DFT results

* Cs<sub>2</sub>RbIrCl<sub>6</sub> in Fm-3m, no. 225: r²SCAN+rVV10 shifted to the HSE06 gap refractive index extrapolated to infinite wavelength 1.76, electronic contribution to the dielectric constant 3.08, 589 nm refractive index 1.78, ν<sub>d</sub> 37, energy at which direct absorption first reaches 1 per micrometre 5.70 eV, calculated absorption threshold measured from the band-gap energy 2.05 eV
* CaLaMg<sub>2</sub> in P4/mmm, no. 123: DFT-r2SCAN absolute value of the nuclear quadrupole coupling constant of lanthanum 13.2 MHz, highest La NQR frequency 2.83 MHz, electric field gradient V<sub>zz</sub> at Mg 0.11 ×10²¹ V/m², η<sub>Q</sub>(Mg) 0.00, absolute value of the nuclear quadrupole coupling constant of magnesium 0.544 MHz, highest Mg NQR frequency 0.163 MHz
* FeCo<sub>3</sub> in I4/mmm, no. 139: DFT-r2SCAN real permittivity ε′ at 633 nm -9.5, ε<sub>2</sub> at 633 nm 23
* RbCuAuBr<sub>6</sub> in P1, no. 1: r²SCAN+rVV10 mean atomic volume 31.4 A^3/atom